First-principles data

Task: estimate the r2SCAN+rVV10 result for a random alloy of Cd0.944Pb0.056Se in P63mc.
Answer: mean nearest neighbour distances (Cd–Se) 2.65 Å and mean nearest neighbour distances (Pb–Se) 2.91 Å

Task: estimate the r2SCAN result for a random alloy of BaSi<sub>x</sub>Ge<sub>1−x</sub>O<sub>3</sub> (x = 0.75) in No. 19.
Answer: mean nearest neighbour distances (Si–O) 1.64 Å and mean nearest neighbour distances (Ge–O) 1.76 Å